adsorbate-free Rh (111) facet, C atom (bonded to H, 2 C and Ru; one of 4 alike) of intact adsorbed Ru(EtCp)2, adsorbate coverage of 1.01 per nm² | RPBE ΔSCF on r²SCAN+rVV10 geometries (remark: not checked against measurements; partly dissociated, with a bond stretched by over 18%) | core-level C 1s binding-energy shift (relative to C bonded to H, 2 C and Ru in gaseous Ru(EtCp)2, a mean over 4 such atoms, after adding the adsorbate-free surface's work function) -0.14 eV